MACE-MPA-0 (machine-learned potential) gives Ti3Pb2O8 [C2/m] an atomic volume of 14.1 A^3/atom.

HSE12 predicts that NiMn3Ta2 [R-3m] has an atomic volume of 12.8 A^3/atom.